Ca₂CrO₆Sb [P2₁/c, No. 14], double counting: following, kelvin: 600 / PBEsol+DMFT at 600 K / mean persistent Cr moment (DMFT) 2.9 Bohr magnetons
Cl₆CrCs₂Na [Fm3̄m, No. 225], double counting: following, kelvin: 600 / PBEsol+DMFT at 600 K / mean persistent Cr moment (DMFT) 3.0 Bohr magnetons
CaCl₄Cr [I4/mcm, No. 140], double counting: following, kelvin: 600 / PBEsol+DMFT at 600 K / mean persistent Cr moment (DMFT) 4.0 Bohr magnetons